Simulation summary

Crystal; System; Functional; Remark; Result
reaction N2H4* → 2 NH2* on Mo(321) precovered with 1.2 PhEt per nm²; 1.67 nm² cell, PhEt: ethylbenzene; RPBE//rev-vdW-DF2; -; "activation barrier from the adsorbed reactant 0.11 eV; reverse activation barrier from the separately adsorbed products 3.87 eV"
the reaction SiI2N(CH3)2* → N(CH3)2* + SiI2* on Si/Ti-terminated Ti5Si3(0001); -; r2SCAN+rVV10//rev-vdW-DF2; "the same calculation in rev-vdW-DF2 missed its lab check; run without spin, with rev-vdW-DF2's change with spin added; the program warned about an electronic state"; activation barrier from the adsorbed reactant 1.43 eV
H-transfer step from adsorbed Ir(CH2CHCH2) to the Ir(100) surface, Ir(CH2CHCH2)* → Ir(CH2CHCH)* + H*; -; r2SCAN+rVV10//rev-vdW-DF2; the same calculation in rev-vdW-DF2 missed its lab check; activation barrier from the adsorbed reactant 0.26 eV
bond scission of adsorbed Ni(C2H5)Cl that gives NiCl* and C2H5* on the Al-terminated (10-11) surface of Ni2Al3; -; RPBE//rev-vdW-DF2; -; activation barrier from the adsorbed reactant 0.59 eV
SiBr3N(CH3)2* → SiBr2N(CH3)2* + Br* on the Mo/Si-terminated (110) surface of tetragonal MoSi2; -; RPBE//rev-vdW-DF2; "an adsorbate has partly split; further bonds break past the saddle"; activation barrier from the adsorbed reactant 0.42 eV
Co(CH2CHCH2)(CO)3* → Co(CO)3* + CH2CHCH2* on Si-terminated CoSi2(111) with 16.1 preadsorbed Si atoms/nm²; lateral cell area: 1.49 nm²; rev-vdW-DF2; this method missed its lab check on clean surfaces' barriers; "activation barrier from the adsorbed reactant 1.21 eV; energy of the transition state relative to the gas-phase reactant 0.25 eV"
the reaction N2* → 2 N* on Si-terminated tetragonal WSi2(112) precovered with 14.5 Si per nm²; 1.24 nm² cell; rev-vdW-DF2; "this method missed its lab check on clean surfaces' barriers; the surface itself rearranges; the layer rearranges into a lower form than its reference; an adsorbed state may be short-lived; the barrier may be far too high, as the path may not begin at the reactant's lowest pose; the search may have missed a lower arrangement of the layer"; activation barrier from the adsorbed reactant 1.00 eV
reaction Ru(Me-amd)2(CO)2* → Ru(Me-amd)2(CO)* + CO* on Ru(0001) precovered with 5.7 CO per nm²; 1.59 nm² cell, Me-amd: N,N'-dimethylacetamidinate; RPBE//rev-vdW-DF2; the reactant is unbound in this method, so this means little; activation barrier from the adsorbed reactant 0.37 eV
reaction Ni(CH2CHCH2)(Cp)* → Ni(CH2CHCH)(Cp)* + H* on Si-terminated NiSi2(111) precovered with 5.2 CH3 per nm²; lateral cell area: 1.15 nm²; rev-vdW-DF2; this method missed its lab check on clean surfaces' barriers; "activation barrier from the adsorbed reactant 1.27 eV; energy of the transition state relative to the gas-phase reactant 0.55 eV"
*RhH(CO)4 → *Rh(CO)4 + *H on Rh(111) predosed with oxygen to 7.9 atoms nm⁻²; lateral cell area: 1.01 nm²; rev-vdW-DF2; "this method missed its lab check on clean surfaces' barriers; a ligand is bound by another atom than usual; the layer rearranges into a higher form than its reference, and a lower one may exist; an adsorbed state may be short-lived; it may split as it lands; the search may have missed a lower arrangement of the layer; the saddle is mainly another motion than the bond's breaking"; activation barrier from the adsorbed reactant 0.15 eV
the reaction cyclo[CH2CH2CH2CH2CH2CH]* → cyclo[CH2CH2CH2CH2CHCH]* + H* on Pt(111); -; RPBE//rev-vdW-DF2; -; activation barrier from the adsorbed reactant 0.66 eV
CH3CH(CH2)CH3* → CH3C(CH2)CH3* + H* on Al/Ru-terminated RuAl(110); -; optB88-vdW//rev-vdW-DF2; the same calculation in rev-vdW-DF2 missed its lab check; activation barrier from the adsorbed reactant 0.11 eV
reaction Al(CH3)2ClI* → Al(CH3)ClI* + CH3* on Al/Cu-terminated η2-CuAl(001) (axes b < c < a); -; rev-vdW-DF2; this method missed its lab check; activation barrier from the adsorbed reactant 0.91 eV
reaction CH3OH* → CH3O* + H* on Al-terminated D023-ZrAl3(110); -; r2SCAN+rVV10//rev-vdW-DF2; the same calculation in rev-vdW-DF2 missed its lab check; "activation barrier from the adsorbed reactant 0.51 eV; energy of the transition state relative to the gas-phase reactant -0.36 eV"
the reaction acac* → CH3CCHC(CH3)O* + O* on Al-terminated NiAl(100); acac: acetylacetonate; optB88-vdW//rev-vdW-DF2; the same calculation in rev-vdW-DF2 missed its lab check; activation barrier from the adsorbed reactant 0.19 eV
reaction Al(CH3CH(CH2)CH3)2(Me-amd)* → Al(CH3CH(CH2)CH3)(Me-amd)* + CH3CH(CH2)CH3* on Al/Cu-terminated θ-CuAl2(101); Me-amd: N,N'-dimethylacetamidinate; rev-vdW-DF2; this method missed its lab check; "activation barrier from the adsorbed reactant 0.37 eV; energy of the transition state relative to the gas-phase reactant -1.22 eV"